| Compound | Space group | System | Method | Remark | a-axis lattice thermal conductivity [W/m-K] | LTC along the b-axis [W/m-K] | Lattice thermal conductivity along [001] [W/m-K] |
|---|---|---|---|---|---|---|---|
| IrO6W | P2_1/c | at T = 300 K | r2SCAN | metallic, and in good metals electrons carry most of the heat; the lattice part leaves out scattering by electrons, so may be too high | 13 | 14 | 15 |
| F3OTa | Cmcm | at T = 300 K | r2SCAN+rVV10 | - | 1.3 | 7.1 | 9.2 |